DFT results

Formula, Space group, System, Functional, Result
W4CoCu, R-3m, -, PET-OMat-S (machine-learned potential), C11 264.0 GPa; C12 208.4 GPa; C13 210.8 GPa; C33 207.0 GPa; C44 -10.48 GPa
Y3TiO6, P-62m, -1% biaxial strain in the (0001) plane, r2SCAN, total magnetic moment per atom 0.09 Bohr magnetons per atom